Calculated properties

Crystal & Case & Functional & Remark & Maximum total electron-impact ionization cross section [Å²] \\
\hline
gaseous AlH2(OH2) & name: aquadihydridoaluminium & binary-encounter-Bethe (BEB) theory on G0W0 levels//ωB97X-D3(BJ) & this method missed its lab check & 7.30 \\
gaseous SF3Br & name: bromotrifluorosulfur & binary-encounter-Bethe (BEB) theory on G0W0 levels//ωB97X-D3(BJ) & this method missed its lab check & 10.1 \\